Calculated properties

Task: estimate the HSE result for B on Si's site near the interface of SiO2 on Si(001) (model 3) (within a-SiO<sub>2</sub>, 1.5 Å beyond interface 2, first shell of 4 O) (remark: one site in one model; shallow levels aren't counted).
Answer: stable charge state throughout the Si band gap -1 e

Task: estimate the TASK result for a near-interface O vacancy in the Al-doped HfO<sub>2</sub>/SiO<sub>2</sub>/Si(001) gate stack (0.5 Å into the amorphous SiO2 from interface 2, the first interface of SiO2 with HfO2) (remark: one site in one model; shallow levels aren't counted).
Answer: stable charge state throughout the Si band gap 0.00 e